We ran r²SCAN+rVV10 on Eu11Cd6Sb12 (space group C2/m, No. 12) and found that its formation energy per atom is -0.98 eV/atom.

When Rb2AgCuCl4 (space group Fddd, No. 70) is calculated with r²SCAN+rVV10, the density-of-states mass of conduction electrons is 0.44 m_e, the effective density of states for electrons at T = 300 K is 7.3e+18 cm^-3, the ΔE to next CB is 0.85 eV, the effective mass of a hole (m*h) is 29 m_e, the hole DOS mass mdh is 20 m_e and the effective valence band density of states (300 K) is 2.3e+21 cm^-3.

When C10H8O4N6 (space group P-1, No. 2) is calculated with r²SCAN+rVV10, the density-of-states mass of conduction electrons is 4.0 m_e, the effective density of states for electrons at T = 300 K is 2e+20 cm^-3, the ΔE to next CB is 0.21 eV, the effective mass of a hole (m*h) is 6.6 m_e, the hole DOS mass mdh is 6.6 m_e and the effective valence band density of states (300 K) is 4.2e+20 cm^-3.

When C10H10FN2O2V (space group C2/c, No. 15) is calculated with r²SCAN+rVV10, the hole effective mass along a direction 7° from [10−1] is 17 m_e.

We ran r2SCAN on Ag5ZnGa6 (space group C2/m, No. 12) and found that its dNN(Zn–Ga) is 2.74 Å and its dNN(Ag–Ga) is 2.76 Å.

When CsPbBiI6 (space group P312) is calculated with r²SCAN+rVV10 shifted to the HSE06 gap, the ordinary refractive index at 589 nm is 2.37 and the index of refraction along c at a wavelength of 589 nm is 2.34.

We ran HSE06 on CsBa(CO3)2 (space group C2/c, No. 15) and found that its calculated energy gap is 0.00 eV.

We ran r2SCAN on Sc2CoPt (space group Fm-3m, No. 225) and found that its number of 3d electrons per scandium atom in filled states is 1.9, its band center ε_3d − EF of occupied Sc states is -2.43 eV, its number of 3d electrons per cobalt atom in filled states is 7.8, its band center ε_3d − EF of occupied Co states is -2.09 eV, its number of 5d electrons per platinum atom in filled states is 8.9 and its band center ε_5d − EF of occupied Pt states is -4.12 eV.

When Ag3ReBr7 (space group Cm, No. 8) is calculated with r²SCAN+rVV10 shifted to the HSE06 gap, the refractive index n (λ → ∞) is 2.20, the ε_inf is 4.85, the n at 589 nm is 2.40, the double refraction at long wavelengths is 0.039, the birefringence at 589 nm is 0.056 and the photon energy hν at the 1 per micron onset of direct absorption is 2.41 eV.

When Ca2IrSb2 (space group C2/m, No. 12) is calculated with r²SCAN+rVV10, the formation energy per atom is -0.86 eV/atom.

When Pt7In3 (space group C2/m) is calculated with r2SCAN, the orbital-resolved DOS at EF for Pt 5d (eV⁻¹ per Pt atom) is 0.54, the orbital-resolved DOS at EF for In 5s (eV⁻¹ per In atom) is 0.069 and the orbital-resolved DOS at EF for In 5p (eV⁻¹ per In atom) is 0.19.

We ran r²SCAN+rVV10 on PSe (space group C2/m, No. 12) and found that its electric field gradient (EFG) Vzz at phosphorus nuclei is -9.51 ×10²¹ V/m², its P quadrupolar asymmetry parameter ηQ is 0.38, its electric field gradient (EFG) Vzz at selenium nuclei is -48.0 ×10²¹ V/m² and its Se quadrupolar asymmetry parameter ηQ is 0.33.

When FeIrZn (space group Imm2, No. 44) is calculated with r2SCAN, the magnitude of the Fe spin magnetic moment with spin-orbit coupling is 3.20 μB, the magnitude of the Ir spin magnetic moment with spin-orbit coupling is 0.58 μB and the net spin magnetic moment including spin–orbit interaction is 3.69 μB per formula unit.

We ran r²SCAN+U+rVV10 on MgNi3F8 (space group R-3m) and found that its stiffness matrix element C11 is 178 GPa, its stiffness matrix element C12 is 57.2 GPa, its stiffness matrix element C13 is 33.4 GPa, its stiffness matrix element C33 is 42.6 GPa, its stiffness matrix element C44 is 22.5 GPa and its stiffness matrix element C14 is 4.8 GPa.

We ran r²SCAN+U on Sr3Ca5Mn5Ti3O24 (space group P1, No. 1) and found that its formation energy per atom is -2.87 eV/atom.

When Mg3Rh2In2 (space group R-3m) is calculated with r2SCAN, the resistivity × MFP, worst axis is 20.0 ×10⁻¹⁶ Ω m².